Computed values

r2SCAN gives Ca3Ag2In intermetallic [Cmmm] a first-neighbor distance r(Ca–Ag) of 3.15 Å and a first-neighbor distance r(Ca–In) of 3.25 Å.

r2SCAN predicts that Ca8Ag2In intermetallic [Cm] has a first-neighbor distance r(Ca–Ag) of 3.07 Å and a first-neighbor distance r(Ca–In) of 3.19 Å.

r2SCAN+rVV10 gives C17H15N3O3 [Cc] a first-neighbor distance r(C–H) of 1.08 Å, a first-neighbor distance r(O–N) of 1.22 Å, a first-neighbor distance r(C–O) of 1.23 Å, a first-neighbor distance r(C–N) of 1.29 Å, a shortest N–N distance of 1.36 Å and a shortest C–C distance of 1.38 Å.

r2SCAN predicts that BaRuRhAs2 (barium ruthenium rhodium arsenide) [I-4m2] has a first-neighbor distance r(Rh–As) of 2.43 Å, a first-neighbor distance r(Ru–As) of 2.43 Å and a first-neighbor distance r(Ba–As) of 3.47 Å.

r2SCAN+U+rVV10 gives PbMnCl4 (lead manganese chloride) [I4_1/amd] a first-neighbor distance r(Mn–Cl) of 2.35 Å and a first-neighbor distance r(Pb–Cl) of 2.92 Å.

r2SCAN gives SrPdAsO6 [P312] a first-neighbor distance r(As–O) of 1.83 Å, a first-neighbor distance r(Pd–O) of 1.97 Å and a first-neighbor distance r(Sr–O) of 2.52 Å.

r2SCAN gives CsK2BO3 [Pmmn] a first-neighbor distance r(B–O) of 1.38 Å, a first-neighbor distance r(K–O) of 2.63 Å and a first-neighbor distance r(Cs–O) of 3.09 Å.

r2SCAN+rVV10 gives K2NaPuCl6 (potassium sodium plutonium chloride) [P2_1/c] a first-neighbor distance r(Pu–Cl) of 2.70 Å, a first-neighbor distance r(Na–Cl) of 2.74 Å and a first-neighbor distance r(K–Cl) of 3.10 Å.

r2SCAN+rVV10 predicts that Cs2TlAg3Cl6 (cesium thallium silver chloride) [P4/mmm] has a first-neighbor distance r(Ag–Cl) of 2.31 Å, a first-neighbor distance r(Tl–Cl) of 3.22 Å and a first-neighbor distance r(Cs–Cl) of 3.44 Å.

r2SCAN gives SrEuSi2N4 [I-4] a first-neighbor distance r(Si–N) of 1.75 Å, a first-neighbor distance r(Eu–N) of 2.59 Å and a first-neighbor distance r(Sr–N) of 2.60 Å.

r2SCAN+rVV10 gives RbGeAs [R3m] a first-neighbor distance r(Ge–As) of 2.55 Å and a first-neighbor distance r(Rb–As) of 3.41 Å.

r2SCAN+U predicts that Ac2FePuO8 [P-1] has a first-neighbor distance r(Fe–O) of 1.82 Å, a first-neighbor distance r(Pu–O) of 1.86 Å and a first-neighbor distance r(Ac–O) of 2.44 Å.

r2SCAN gives LaY2Mg3Ir2Pd [Amm2] a first-neighbor distance r(Mg–Pd) of 2.66 Å, a first-neighbor distance r(Mg–Ir) of 2.78 Å, a first-neighbor distance r(Y–Ir) of 2.98 Å and a first-neighbor distance r(La–Ir) of 3.01 Å.

r2SCAN+U predicts that NaNp2Cl8 (sodium neptunium chloride) [C2/m] has a first-neighbor distance r(Np–Cl) of 2.58 Å and a first-neighbor distance r(Na–Cl) of 2.67 Å.

r2SCAN+rVV10 predicts that C6H7ClN2O2 [P-1] has a first-neighbor distance r(H–Cl) of 2.01 Å.

r2SCAN gives La2PdZn4Ga3 intermetallic [P-4m2] a first-neighbor distance r(Zn–Ga) of 2.47 Å, a first-neighbor distance r(Pd–Zn) of 2.53 Å and a first-neighbor distance r(La–Ga) of 3.31 Å.

r2SCAN predicts that Sr3Au2Sn7 intermetallic [P2/m] has a first-neighbor distance r(Au–Sn) of 2.67 Å and a first-neighbor distance r(Sr–Sn) of 3.39 Å.

r2SCAN gives Ba3Ir2Ga3 intermetallic [Cmcm] a first-neighbor distance r(Ir–Ga) of 2.52 Å, a first-neighbor distance r(Ba–Ga) of 3.28 Å and a first-neighbor distance r(Ba–Ir) of 3.33 Å.

r2SCAN predicts that TiNb4Zn intermetallic [P4/mmm] has a first-neighbor distance r(Nb–Zn) of 2.80 Å, a shortest Nb–Nb distance of 2.81 Å and a first-neighbor distance r(Ti–Nb) of 2.87 Å.

r2SCAN predicts that YbPtSn intermetallic [P-62m] has a first-neighbor distance r(Pt–Sn) of 2.79 Å and a first-neighbor distance r(Yb–Pt) of 3.03 Å.

r2SCAN gives potassium tetrafluoroaurate [I4/mcm] a first-neighbor distance r(Au–F) of 1.93 Å and a first-neighbor distance r(K–F) of 2.69 Å.

r2SCAN predicts that Ni12RhGe3 (nickel rhodium germanide) [P4/mmm] has a first-neighbor distance r(Ni–Ge) of 2.49 Å, a shortest Ni–Ni distance of 2.50 Å and a first-neighbor distance r(Ni–Rh) of 2.51 Å.

r2SCAN+U predicts that Sr2LuUO6 (strontium lutetium uranium oxide) [Fm-3m] has a first-neighbor distance r(U–O) of 2.13 Å, a first-neighbor distance r(Lu–O) of 2.16 Å and a first-neighbor distance r(Sr–O) of 3.03 Å.

r2SCAN+U gives Ce6WO12 (cerium tungsten oxide) [R-3] a first-neighbor distance r(W–O) of 2.01 Å and a first-neighbor distance r(Ce–O) of 2.28 Å.